DFT results

At the DFT-PBE level, GaAl3As4 (Pm) shows a unit cell dimension a of 6.654 angstrom, a b-axis lattice constant of 4.050 angstrom, a unit-cell edge length c of 7.004 angstrom, a density ρ of 3.962 g/cm3, a mean nearest-neighbour distance of 2.480 angstrom and an angle between the a and c axes of the conventional cell of 90.02 degrees.
According to DFT-r2SCAN, 2H-CSi has a unit cell dimension a of 3.074 angstrom, a unit-cell edge length c of 5.047 angstrom, a density ρ of 3.223 g/cm3, a mean nearest-neighbour distance of 1.882 angstrom, a shortest Si–neighbor distance in the first coordination shell of 1.882 angstrom and a longest Si–neighbour distance in the first coordination sphere of 1.897 angstrom. In experiments on it, a = 3.079, c = 5.053 Å (2H wurtzite, single crystal, X-ray diffraction) and the density is 3.2 g/cm³ (2H wurtzite, single crystal, X-ray density, X-ray diffraction).
At the DFT-PBEsol level, ordered Sc0.5Al0.5N (I4_1/amd) (-0.8% (001) biaxial strain) shows a unit cell dimension a of 4.315 angstrom, a unit-cell edge length c of 8.401 angstrom, a density ρ of 4.245 g/cm3, a mean nearest-neighbour distance of 2.046 angstrom, a shortest N–neighbor distance in the first coordination shell of 2.008 angstrom and a longest N–neighbour distance in the first coordination sphere of 2.192 angstrom.
According to DFT-PBEsol, Al2N2Sc3Ta3 (Amm2) (uniaxial [100] strain of +3%) has a unit cell dimension a of 8.871 angstrom, a b-axis lattice constant of 3.181 angstrom, a unit-cell edge length c of 10.99 angstrom, a density ρ of 8.136 g/cm3, a mean nearest-neighbour distance of 2.295 angstrom and a shortest N–neighbor distance in the first coordination shell of 2.135 angstrom.
According to DFT-r2SCAN, ordered In0.75Al0.25N (Pm) (-3% (001) biaxial strain) has a unit cell dimension a of 5.390 angstrom, a b-axis lattice constant of 3.315 angstrom, a unit-cell edge length c of 6.128 angstrom, a density ρ of 6.483 g/cm3, a mean nearest-neighbour distance of 2.001 angstrom and a shortest N–neighbor distance in the first coordination shell of 1.856 angstrom.
According to DFT-PBEsol, ordered Mg0.5Cd0.5Te (P-4m2) has a unit cell dimension a of 4.583 angstrom, a unit-cell edge length c of 6.437 angstrom, a density ρ of 4.814 g/cm3, a mean nearest-neighbour distance of 2.793 angstrom, a shortest Cd–neighbor distance in the first coordination shell of 2.814 angstrom and a longest Cd–neighbour distance in the first coordination sphere of 2.814 angstrom.
At the DFT (LDA) level, ordered W0.75Mo0.25O3 (Cmmm) shows a unit cell dimension a of 7.571 angstrom, a b-axis lattice constant of 15.14 angstrom, a unit-cell edge length c of 3.786 angstrom, a density ρ of 6.423 g/cm3 and a mean nearest-neighbour distance of 1.891 angstrom.
At the DFT-PBEsol level, MnNbPSb (P3m1) (P = 2 GPa) shows a unit cell dimension a of 3.320 angstrom, a unit-cell edge length c of 6.751 angstrom, a density ρ of 7.746 g/cm3, a mean nearest-neighbour distance of 2.427 angstrom and a mean bond length between the Nb site and its 3 nearest neighbours of 2.499 angstrom.
At the PBE+U level, Al2Mn2O7Sr (C2/c) shows a unit cell dimension a of 13.77 angstrom, a b-axis lattice constant of 9.132 angstrom, a unit-cell edge length c of 5.748 angstrom and an angle between the a and c axes of the conventional cell of 104.4 degrees.
According to DFT-r2SCAN, T2-B2Mo5Si has a unit cell dimension a of 6.027 angstrom, a unit-cell edge length c of 11.11 angstrom, a density ρ of 8.715 g/cm3, a mean nearest-neighbour distance of 2.293 angstrom, a shortest Si–neighbor distance in the first coordination shell of 2.566 angstrom and a longest Si–neighbour distance in the first coordination sphere of 2.777 angstrom. In the lab, it shows a = 6.013, c = 11.03 Å (D81) and a density of 8.81 g/cm³ (T2).
According to DFT-PBEsol, ordered Ta0.5Nb0.5O2 (Cmmm) has a unit cell dimension a of 6.972 angstrom, a b-axis lattice constant of 6.977 angstrom, a unit-cell edge length c of 2.875 angstrom, a density ρ of 8.024 g/cm3, a mean nearest-neighbour distance of 2.011 angstrom and a shortest O–neighbor distance in the first coordination shell of 2.000 angstrom.
According to DFT-PBE, a free-standing 2D crystal of NbSe2 has a unit cell dimension a of 3.479 angstrom, a mean nearest-neighbour distance of 2.612 angstrom and a thickness between the outermost atoms of 3.341 angstrom.
According to PBE+D3(BJ), HfSeTe (C2/m) (uniaxial [010] strain of -0.5%) has a unit cell dimension a of 14.26 angstrom, a b-axis lattice constant of 3.787 angstrom, a unit-cell edge length c of 6.594 angstrom, a density ρ of 7.984 g/cm3, a mean nearest-neighbour distance of 2.731 angstrom and a shortest Te–neighbor distance in the first coordination shell of 2.884 angstrom.
At the DFT-PBE level, Cr6Fe6Ni5Tb2 (R-3m) shows a unit cell dimension a of 8.396 angstrom and a unit-cell edge length c of 12.32 angstrom.
At the DFT-PBEsol level, Ga2Al2Sb3P (P3m1) shows a unit cell dimension a of 4.206 angstrom, a unit-cell edge length c of 13.88 angstrom, a density ρ of 4.607 g/cm3, a mean nearest-neighbour distance of 2.540 angstrom, a shortest Al–neighbor distance in the first coordination shell of 2.506 angstrom and a longest Al–neighbour distance in the first coordination sphere of 2.682 angstrom.
At the DFT-PBE level, a sheet of CoNbS4 (+1.5% uniaxial strain along a shortest lattice vector) shows a unit cell dimension a of 3.416 angstrom, a b-axis lattice constant of 5.365 angstrom, a mean nearest-neighbour distance of 2.333 angstrom, a thickness between the outermost atoms of 3.048 angstrom, a shortest S–neighbor distance in the first coordination shell of 2.314 angstrom and a longest S–neighbour distance in the first coordination sphere of 2.469 angstrom.
According to DFT-PBEsol, As6Re4S3 (R3m) (uniaxial [11-20] strain of +1%) has a unit cell dimension a of 6.972 angstrom, a unit-cell edge length c of 17.09 angstrom, a density ρ of 8.879 g/cm3, a mean nearest-neighbour distance of 2.385 angstrom, a shortest S–neighbor distance in the first coordination shell of 2.317 angstrom and a longest S–neighbour distance in the first coordination sphere of 2.335 angstrom.
At the DFT-PBE level, AgCdIrSn (P2_1) (+1.6% (100) biaxial strain) shows a unit cell dimension a of 5.170 angstrom, a b-axis lattice constant of 5.464 angstrom, a unit-cell edge length c of 5.631 angstrom, a density ρ of 11.22 g/cm3, a mean nearest-neighbour distance of 2.731 angstrom and a shortest Ag–neighbor distance in the first coordination shell of 2.765 angstrom.
At the PBE+U level, Cu3GdIn3 (Pmmn) shows a unit cell dimension a of 4.356 angstrom, a b-axis lattice constant of 7.323 angstrom and a unit-cell edge length c of 8.719 angstrom.
According to DFT-r2SCAN, Ge3Si3N8 (P31c) has a unit cell dimension a of 7.957 angstrom, a unit-cell edge length c of 5.785 angstrom, a density ρ of 4.336 g/cm3, a mean nearest-neighbour distance of 1.760 angstrom, a shortest N–neighbor distance in the first coordination shell of 1.732 angstrom and a longest N–neighbour distance in the first coordination sphere of 1.863 angstrom.
At the DFT-PBEsol level, ordered YSc0.5In0.5N2 (P2/m) (-1.6% (001) biaxial strain) shows a unit cell dimension a of 5.652 angstrom, a b-axis lattice constant of 3.291 angstrom, a unit-cell edge length c of 5.851 angstrom, a density ρ of 6.391 g/cm3, a mean nearest-neighbour distance of 2.310 angstrom and a shortest N–neighbor distance in the first coordination shell of 2.283 angstrom.
At the DFT-PBEsol level, Ge2TaZr (Pmm2) shows a unit cell dimension a of 3.055 angstrom, a b-axis lattice constant of 4.318 angstrom, a unit-cell edge length c of 5.358 angstrom, a density ρ of 9.807 g/cm3, a mean nearest-neighbour distance of 2.775 angstrom and a shortest Zr–neighbor distance in the first coordination shell of 2.823 angstrom.
According to DFT-r2SCAN, Ti2SiN (R-3m) has a unit cell dimension a of 2.985 angstrom, a unit-cell edge length c of 19.53 angstrom, a density ρ of 4.557 g/cm3, a mean nearest-neighbour distance of 2.236 angstrom, a shortest Si–neighbor distance in the first coordination shell of 2.712 angstrom and a longest Si–neighbour distance in the first coordination sphere of 2.985 angstrom.
At the PBE+U level, GdRbS4Si (P2_1) shows a unit cell dimension a of 6.492 angstrom, a b-axis lattice constant of 6.722 angstrom, a unit-cell edge length c of 9.080 angstrom and an angle between the a and c axes of the conventional cell of 107.7 degrees.
According to DFT-PBE, Cr2Hf3Sn6 (Pmmn) has a unit cell dimension a of 5.868 angstrom, a b-axis lattice constant of 8.603 angstrom and a unit-cell edge length c of 9.347 angstrom.
According to PBE+U, InCr2SbO8 (C2/c) has a unit cell dimension a of 10.19 angstrom, a b-axis lattice constant of 9.696 angstrom, a unit-cell edge length c of 7.135 angstrom and an angle between the a and c axes of the conventional cell of 132.4 degrees.
According to DFT-PBE, Ga4NdNi (Cmcm) has a unit cell dimension a of 4.171 angstrom, a b-axis lattice constant of 15.70 angstrom and a unit-cell edge length c of 6.614 angstrom.
According to DFT-PBEsol, ordered PbZr0.5Ti0.5O3 (Pmm2) (+1.5% (010) biaxial strain) has a unit cell dimension a of 4.068 angstrom, a b-axis lattice constant of 7.853 angstrom, a unit-cell edge length c of 4.329 angstrom, a density ρ of 7.798 g/cm3, a mean nearest-neighbour distance of 2.033 angstrom and a shortest Pb–neighbor distance in the first coordination shell of 2.465 angstrom.
At the DFT-PBE level, Co2In3Si (Fd-3m) shows a unit cell dimension a of 11.59 angstrom.
At the DFT-PBE level, NiPt3Si4 (Pmc2_1) (-0.75% (001) biaxial strain) shows a unit cell dimension a of 3.531 angstrom, a b-axis lattice constant of 11.80 angstrom, a unit-cell edge length c of 5.567 angstrom, a density ρ of 10.83 g/cm3, a mean nearest-neighbour distance of 2.384 angstrom and a shortest Ni–neighbor distance in the first coordination shell of 2.354 angstrom.
At the DFT-PBE level, Co5Ru (P2/m) (uniaxial [010] strain of -1%) shows a unit cell dimension a of 4.414 angstrom, a b-axis lattice constant of 2.504 angstrom, a unit-cell edge length c of 6.203 angstrom, a density ρ of 9.586 g/cm3, a mean nearest-neighbour distance of 2.480 angstrom and a shortest Co–neighbor distance in the first coordination shell of 2.463 angstrom.
At the DFT-PBEsol level, TaNbCN (R3m) shows a unit cell dimension a of 3.125 angstrom, a unit-cell edge length c of 15.37 angstrom, a density ρ of 11.49 g/cm3 and a mean nearest-neighbour distance of 2.179 angstrom.